Computed values

Task: estimate the HSE06 hybrid DFT result for AgHg$_2$InSe$_3$S (Cm).
Answer: energy of mixing from AgHg2InS4 and AgHg2InSe4 in the I-42m structure 1.826 meV/atom